Within PBE+D3(BJ), Ga3Al3As2Sb4 (space group Cm) is found to have an E_form of -0.16 eV/atom.
ZnCd2MgS4 (space group P3m1) (P3m1 ordering, 10% unlike pairs) was studied in WC (remark: doubtful: it includes the strain energy of another functional's geometry), where its E_form equals -0.88 eV/atom.